Sc₆As₃Se₂ in C2/m by DFT-r2SCAN -> mean atomic volume 21.6 A^3/atom
Ge₂Te₃ in R3̄m, temperature: 300 by r²SCAN+rVV10 (remark: without scattering by electrons; metallic, and in good metals electrons carry most of the heat; the lattice part leaves out scattering by electrons, so may be too high) -> κ_lat along the highest-conductivity axis (T = 300 K, r2SCAN+rVV10) 2.5 W m-1 K-1, r2SCAN-BTE orientationally averaged lattice thermal conductivity at 300 K in the isotopically pure limit 1.91 W m-1 K-1, phononic thermal conductivity κ_ph parallel to the crystallographic a axis at 300 K from the BTE at the r2SCAN level 2.49 W m-1 K-1, lattice thermal conductivity along the b axis at 300 K (BTE, r2SCAN) 2.49 W m-1 K-1, c-axis κ_lat at 300 K from first-principles Boltzmann transport (r²SCAN) 0.69 W m-1 K-1
(170)-oriented YCuSi₂ surface in Cmcm by DFT-r2SCAN -> work function Φ 4.20 eV
Hf₃Rh in Cmcm by DFT-r2SCAN -> r.m.s. velocity on the Fermi surface 2.21 10⁵ m/s, Drude plasma frequency for E ∥ a 3.26 eV, ω_p (E ∥ b) 2.47 eV, ħω_p,c 2.57 eV
Y₂CSe in R3̄m, temperature: 600, bands: hse06, doping: 19 by r²SCAN's bands fitted to HSE06's (with spin-orbit coupling) -> bandgap of the input band structure (HSE06 with spin-orbit coupling, negative if the bands overlap) 0.29 eV
TlCu5V3O13 in P-1 by Boltzmann equation in r²SCAN+U -> κ_C/(κ_P + κ_C) at T = 300 K (r2SCAN+U phonon BTE) 50.08 %, mean phonon Γ/ω (r2SCAN+U, 300 K) 4.9 %
Ba₂HfTiO₆ in Fm3̄m by DFT-r2SCAN -> net spin moment 0.00 μ_B/atom
Na2ZnSi3O8 in P21 by G0W0@r²SCAN (with r²SCAN's spin-orbit coupling added) -> computed minimum direct band gap (G0W0+SOC) 7.51 eV, computed difference between the direct and fundamental band gaps (G0W0+SOC) 0.02 eV